DFT results

| formula | symmetry | system | functional | remark | result |
|---|---|---|---|---|---|
| a-In–Ga–Zn–O with cation ratio In:Ga:Zn = 1:3:2 | - | 36 Ga atoms, defect-free, quenched sample 2 | r2SCAN meta-GGA | not checked against measurements; a learned potential made the glass | average initial-state Ga 1s binding energy shift of the 31 atoms coordinated by 4 O, relative to the average over all Ga atoms 0.00 eV; average initial-state Ga 1s binding energy shift of the 5 atoms coordinated by 5 O, relative to the average over all Ga atoms 0.00 eV |
| InGaZnO4 in a low-density amorphous state at 5.53 g/cm³ | - | O atom (bonded to 3 In and 1 Zn; 3.12 Å from the defect) at interstitial H (charge -1; as a hydroxyl; nearest metals In at 2.5 Å, Ga at 2.6 Å, In at 2.8 Å, In at 2.8 Å and Zn at 2.9 Å) | r2SCAN meta-GGA | not checked against measurements; a learned potential made the glass; it may ionize in a larger cell; metals trap two of the electrons, and in HSE06 such forms are almost never as stable as charge +1; without the cell's charged background, about 0.2 eV higher per unit of positive charge; with the core hole its sign may differ | initial-state ΔBE(O 1s) vs. the O mean in the defect-free film 0.05 eV; ΔE_B(O 1s, initial state) with respect to the same site in the defect-free cell 0.05 eV |
| quartz (SiO2) | P3221, trigonal | Ir atom occupying a Si lattice site, charge +2, spin 1/2, about C2 symmetry, nucleus: O with 2 Si at 1.59 to 1.64 Å, 3.36 Å from the atom with the most spin, mean of 2 alike | HSE06 hybrid DFT | - | ¹⁷O isotropic hyperfine coupling constant -0.39 MHz; anisotropic ¹⁷O hyperfine coupling constant b (A∥ = a + 2b) -1.39 MHz; electric quadrupole interaction constant eQV_zz/h of O-17 -5.23 MHz; EFG asymmetry parameter η 0.18; Voronoi spin population of the atom 0.006 electrons; p-orbital spin population in the atom's PAW sphere 0.005 electrons |
| the reaction H2O* + O* → 2 OH* on Si-terminated C54-TiSi2(111) | - | - | RPBE//rev-vdW-DF2 | not checked against measurements | ΔE_r (each adsorbed species calculated separately) -0.18 eV |
| gaseous SiF3(OSiMe3) | - | name: trifluoro(trimethylsiloxy)silane | B2GP-PLYP-D3(BJ)//ωB97X-D3(BJ) | not checked against measurements | vertical ionization energy 10.88 eV; adiabatic IE 9.73 eV |
| hydroxylated anatase TiO2(001) surface with a terminal OH density of 4.7 nm⁻² | - | reaction O-TiCl3* + H2O → O-TiCl2(OH)* + HCl (co-reactant's ligand exchange; following O-H* + TiCl4 → O-TiCl3* + HCl; the grafted Ti is bonded to one O and one OH of the surface), 1.28 nm² cell | transition-state theory on RPBE//r2SCAN+rVV10 | r2SCAN+rVV10 missed its lab check on barriers; a higher saddle may lie on the way; the barrier may be largely the molecule's release from another site | log10 r (r in s⁻¹ per free site), from the gas phase at 1 Torr and 100 °C -0.9; log10 r (r in s⁻¹ per free site), from the gas phase at 1 Torr and 200 °C -0.3; log10 r (r in s⁻¹ per free site), from the gas phase at 1 Torr and 300 °C 0.1; log10 r (r in s⁻¹ per free site), from the gas phase at 1 Torr and 400 °C 0.4; base-10 logarithm of the rate constant (s⁻¹) at 100 °C, with the adsorbed state as the initial state 6.6; base-10 logarithm of the rate constant (s⁻¹) at 200 °C, with the adsorbed state as the initial state 7.8 |
| the gas-phase dissociative electron attachment e⁻ + TaH2F2 → TaHF2⁻ + H | - | - | CCSD(T)//ωB97X-D3(BJ) | not checked against measurements | thermodynamic threshold (T = 0 K) 2.08 eV |
| homogeneous gas reaction ZnCl2 + SiCl3 → ZnCl + SiCl4 (abstraction route) | - | - | r2SCAN-D4//ωB97X-D3(BJ) | the same calculation in ωB97M-V missed its lab check on activation energies | activation enthalpy ΔH‡ at 298 K for the doublet pathway from isolated reactants 6.7 kJ mol⁻¹ |